Within r2SCAN, TiNi27Si26 (Pm-3m, No. 221) is found to have a formation enthalpy of -0.27 eV/atom.
Within r²SCAN+rVV10, Hg2TeS (I-42d) is found to have a formation enthalpy of -0.17 eV/atom.
Within r²SCAN+rVV10, MgGe2B2O8 (P-1, No. 2) is found to have a formation enthalpy of -2.21 eV/atom.
La4Ag3Ga (C2/m, No. 12) (nonmagnetic calculation) was studied in r2SCAN, where its formation enthalpy equals -0.34 eV/atom.
Within r²SCAN+rVV10, GaSiO3 (I41/a, No. 88) is found to have a formation enthalpy of -2.41 eV/atom.
Ti3SnC (Pm-3m) was studied in r2SCAN, where its formation enthalpy equals -0.65 eV/atom.
Sc2I3 (C2/m, No. 12) was studied in vdW-DF3-opt2, where its formation enthalpy equals -1.04 eV/atom.
Within r2SCAN, MnP-type MoAs is found to have a formation enthalpy of -0.27 eV/atom.
SiAsS (P-1, No. 2) was studied in r²SCAN+rVV10, where its formation enthalpy equals -0.36 eV/atom.
Ta3Be2 (P4/mbm, No. 127) was studied in r2SCAN, where its formation enthalpy equals -0.20 eV/atom.
Within r2SCAN, BaMg6Ga2 (P4/mmm) is found to have a formation enthalpy of -0.22 eV/atom.
MgHg2Te2S (Cmc21, No. 36) was studied in r²SCAN+rVV10, where its formation enthalpy equals -0.54 eV/atom.
Within r2SCAN, UFe2SiC (Cmcm, No. 63) is found to have a formation enthalpy of -0.31 eV/atom.
PbTb2I2 (P-3m1, No. 164) was studied in r²SCAN+rVV10, where its formation enthalpy equals -1.26 eV/atom.
YPd2In (Fm-3m, No. 225) was studied in PBEsol, where its formation enthalpy equals -0.84 eV/atom.
CsBiHgTe3 (Cmcm) was studied in r²SCAN+rVV10, where its formation enthalpy equals -0.58 eV/atom.
Sc7V9O24 (P1, No. 1) was studied in r²SCAN+U+rVV10, where its formation enthalpy equals -3.13 eV/atom.
Within r2SCAN, SrCa2Zn (P4mm, No. 99) is found to have a formation enthalpy of -0.10 eV/atom.
Within r²SCAN+rVV10, Zn (Fm-3m) is found to have a formation enthalpy of 0.03 eV/atom.
Within r2SCAN, AgMg2InS4 (Pmn21, No. 31) is found to have a formation enthalpy of -1.11 eV/atom.
Within r2SCAN, Zn2InPN4 (Pmn21, No. 31) is found to have a formation enthalpy of -0.46 eV/atom.
Within r²SCAN+rVV10, SnTe2 (P-3m1, No. 164) is found to have a formation enthalpy of -0.14 eV/atom.
Within HSE06, Ba24MnVW6O48 (Fm-3m, No. 225) (nonmagnetic calculation) is found to have a formation enthalpy of -2.48 eV/atom.
Y16MnW7O48 (P1, No. 1) was studied in r2SCAN, where its formation enthalpy equals -3.23 eV/atom.
Zr3SnO8 (P-1, No. 2) was studied in r2SCAN, where its formation enthalpy equals -3.23 eV/atom.
Within r2SCAN, MgPd8Zn2 (C2/m, No. 12) is found to have a formation enthalpy of -0.42 eV/atom.
bixbyite-type Fe2O3 was studied in r2SCAN, where its formation enthalpy equals -1.63 eV/atom. Measurements on Fe2O3 (α, R-3c) find a formation enthalpy of -1.708 eV/atom (298 K).
Zr2TiN3 (Immm, No. 71) was studied in r²SCAN+rVV10, where its formation enthalpy equals -1.97 eV/atom.
Within r2SCAN, Gd2Pd2Cd (P4/mbm, No. 127) is found to have a formation enthalpy of -0.77 eV/atom.
Within r2SCAN, La2Au5Ge3 (Ibam, No. 72) is found to have a formation enthalpy of -0.65 eV/atom.
AlRu2O6 (P321, No. 150) was studied in r2SCAN, where its formation enthalpy equals -1.70 eV/atom.
Within r2SCAN, Ti7In3 (C2/m, No. 12) is found to have a formation enthalpy of -0.18 eV/atom.